Computed values

Compound, Theory, Result
O₂ on an initially clean ruthenium (0001) face, "r²SCAN (our DFT code, free layers: 2, k points: 12, layers: 4)", dissociation barrier of O₂ 0.00 eV; ΔE for dissociative adsorption of O₂ -5.80 eV; surface work function φ prior to O₂ adsorption 5.05 eV
"In for Si in the film (site 1, with 6 Ti and 2 Si as neighbours) at a contact of amorphous Ti0.50Si0.50 on Si, sample 11", HSE06 + SOC, segregation energy relative to the bulk -0.82 eV; ΦBn shift 0.031 eV
O₂ on an initially clean rhodium (111) face, "r²SCAN (our DFT code, free layers: 2, k points: 12, layers: 4)", dissociation barrier of O₂ 0.00 eV; ΔE for dissociative adsorption of O₂ -4.18 eV
"O2 on Re(0001), with oxygen at 1/4 ML", the mean of r²SCAN and BEEF-vdW, dissociation barrier of O₂ 0.00 eV; ΔE for dissociative adsorption of O₂ -6.50 eV
"Sb migration along the Si⁰-Si¹⁺-O pathway at the Si(001)/SiO₂ interface (model B, entry 66: Si-Si bond length 2.44 Å, Si-O-Si bond angle 167°)", "HSE06 (CP2K, on relaxed structures, arrangements: 3)", defect formation energy relative to the atom in c-Si 1.32 eV
Σ17(530) copper grain boundary with oxygen segregated to interstitial site 1, "r²SCAN (VASP, on a learned potential's structure, mesh ang: 48)", grain boundary segregation energy per defect -1.23 eV
"Σ7(123) grain boundary in Mo, second form, with C for its tight atom", DFT (r2SCAN), grain boundary segregation energy per defect -2.96 eV; excess volume 0.321 angstrom
Mo Σ11(113) GB + S_i (site 3) + Mo vacancy (loose site), DFT (r2SCAN), grain boundary segregation energy per defect -0.77 eV; excess volume 1.32 angstrom
(10-11) grain boundary in ruthenium with phosphorus occupying interstitial position 1, DFT (r2SCAN), grain boundary segregation energy per defect -0.64 eV; GB energy -0.21 J/m^2; excess volume 1.04 angstrom
silicon contacted by amorphous Ti₀.₃₃Si₀.₆₇ (sample 4) with B in place of Si at site 4 of plane 4 (4 neighboring Si atoms), a tunnelling model on HSE06 + SOC, log10(ρc [Ω·cm²]) -9.43
"Ga for Ge in the film (site 17, with 5 Ti, 1 Ge and 3 Si as neighbours) at a contact of amorphous Ti0.50(Si,Ge)0.50 on Si0.5Ge0.5, wide sample 3", HSE06 + SOC, segregation energy relative to the bulk -0.56 eV; ΦBn shift -0.001 eV
oxygen on a monolayer of Pd on Au on Ag(111) at +0.5% strain, the mean of r²SCAN and BEEF-vdW, oxygen adsorption energy (θ = 1/4 ML) -1.24 eV; differential O chemisorption energy (1/4 → 1/2 ML) -0.96 eV; energy of surface–subsurface layer interchange in the presence of chemisorbed O 0.35 eV per atom
S-doped W Σ9(114) grain boundary (interstitial site 1), "r²SCAN (CP2K, on a learned potential's structure, mesh ang: 28, transmission mesh ang: 130)", specific resistance AR 2.084 fΩ m²
"Sb for Ge in plane 3 (site 1, with 4 Ge as neighbours) at a contact of amorphous Ti0.50Ge0.50 on Ge, sample 2", "r²SCAN (VASP, unrelaxed, k points: 4, spin orbit: False)", segregation energy relative to the bulk -0.48 eV; ΦBn shift -0.435 eV
"B hopping along Si⁰-Si¹⁺-O at a Si(110)/SiO2 interface, model A (entry 18: Si-Si 2.39 Å, Si-O-Si 139°) at -1.2% strain", hybrid DFT (HSE06), hopping barrier 1.30 eV
O on V(110) under +2% strain, the mean of r²SCAN and BEEF-vdW, oxygen adsorption energy (θ = 1/4 ML) -5.22 eV; differential O chemisorption energy (1/4 → 1/2 ML) -4.64 eV; differential O adsorption energy from 1/2 to 1 ML -3.78 eV; change in work function at a coverage of 1/4 monolayer -0.14 eV; perpendicular O–substrate stretch at θ = 1/4 ML 498 cm⁻¹; energy of surface–subsurface layer interchange in the presence of chemisorbed O 0.00 eV per atom